We ran r2SCAN + spin-orbit coupling on free holes in tantalum platinum telluride (TaPtTe5) [Cmcm, no. 63] (remark: The undoped crystal's own electrons and holes change the coefficient by 10 μV/K or more up to 10²¹ per cm³ at 300 K, up to 10²¹ at 600 K and up to 10²¹ at 900 K, and the second set's often at heavier doping and lower temperature too. Those values, of which some even have their sign reversed, hang on the overlap, and on giving electrons and holes the same relaxation time. r2SCAN can close a real gap) and found that its thermoelectric power at 600 K and a carrier density of 1e+18 cm⁻³ is 7 uV/K, its thermoelectric power at 600 K and a carrier density of 1e+19 cm⁻³ is 7 uV/K, its thermoelectric power at 600 K and a carrier density of 1e+20 cm⁻³ is 7 uV/K and its thermoelectric power at 600 K and a carrier density of 1e+21 cm⁻³ is -1 uV/K.

When intermetallic ScNiSn [Pnma, no. 62] is calculated with r2SCAN, the one-dimensional r.m.s. amplitude of vibration of scandium atoms at 0 K is 0.049 Å, the one-dimensional r.m.s. amplitude of vibration of nickel atoms at 0 K is 0.047 Å and the one-dimensional r.m.s. amplitude of vibration of tin atoms at 0 K is 0.037 Å.

We ran r2SCAN + spin-orbit coupling on electron carriers in Ca4SbAsO [I4mm, no. 107] and found that its maximum power factor divided by relaxation time at 300 K is 2.9 ×10¹⁰ W/(m K² s), its maximum power factor divided by relaxation time at 600 K is 9.4 ×10¹⁰ W/(m K² s) and its maximum power factor divided by relaxation time at 900 K is 20 ×10¹⁰ W/(m K² s).

We ran r2SCAN + spin-orbit coupling on electron carriers in praseodymium niobium oxide (PrNbO4) [C2/c, no. 15] and found that its thermoelectric power at 600 K and a carrier density of 1e+18 cm⁻³ is -729 uV/K, its thermoelectric power at 600 K and a carrier density of 1e+19 cm⁻³ is -531 uV/K, its thermoelectric power at 600 K and a carrier density of 1e+20 cm⁻³ is -338 uV/K and its thermoelectric power at 600 K and a carrier density of 1e+21 cm⁻³ is -165 uV/K.